the gas-phase abstraction reaction of GeH4 with NH2 to give GeH3 and NH3 was studied in ωB97M-V//ωB97X-D3(BJ), where its ΔH of reaction at 298 K equals -92.4 kJ mol⁻¹, its free enthalpy of reaction Δ_rG at 100 °C and 1 bar equals -96.2 kJ mol⁻¹, its free enthalpy of reaction Δ_rG at 200 °C and 1 bar equals -97.2 kJ mol⁻¹, its free enthalpy of reaction Δ_rG at 300 °C and 1 bar equals -98.0 kJ mol⁻¹ and its free enthalpy of reaction Δ_rG at 400 °C and 1 bar equals -98.8 kJ mol⁻¹.
Hf on Al's site next to a vacancy of Al in θ-Al2O3 (C2/m) (charge +1, spin 3/2, on the Al site with 4 O at a mean 1.77 Å and the Al site with 4 O at a mean 1.77 Å, about Cs symmetry, nucleus: Al with 4 O at 1.74 to 1.80 Å, 1.8 Å from the atom with the most spin, mean of 2 alike) was studied in hybrid DFT (HSE06) (remark: the ground state is unsure; the isotropic part lacks core polarization), where its smallest-magnitude principal value of the ²⁷Al hyperfine tensor equals -8.24 MHz, its ²⁷Al principal hyperfine constant A_ii (middle in magnitude) equals -9.35 MHz and its principal ²⁷Al hyperfine coupling of largest magnitude equals -9.63 MHz.
Within r²SCAN with semicore states, an O atom (bonded to 2 In and 1 Ga at 1.84 to 2.16 Å) in a-InGaZnO (In:Ga:Zn = 4:1:1) (defect-free, quenched sample 5) (remark: such values missed their lab check; a learned potential made the glass) is found to have a NQCC C_Q for ¹⁷O of 3.81 MHz.
Within TASK on r²SCAN geometries, Sb-doped cubic SrTiO3 (Pm-3m) with 6.25% of the Ti sites substituted (1.0×10²¹ cm⁻³) (periodic array of neutral dopants, at the undoped r2SCAN lattice, no spin-orbit coupling) (remark: the same calculation in HSE06 missed its lab check; forms that distort the whole host were lower) is found to have a computed dopant-induced band-gap change ΔE_g between host-derived band edges of 0.202 eV.